DFT results

r2SCAN+D4+SOC predicts that the copper aluminum gallium chloride Cu2AlGaCl8 in C2, monoclinic (remark: doubtful: it relaxed to a cell whose proportions differ from the given one's by over 8%) has a conduction-band effective mass of 0.57 m_e.